First-principles data

At the r²SCAN level, Sc3RhPd2Ga3 (P-62m) shows a heat of formation of -0.91 eV per atom.

At the HSE level, Ga2BN3 (Amm2) shows a reciprocal of the direction-averaged inverse hole effective mass of 2.640 m_0.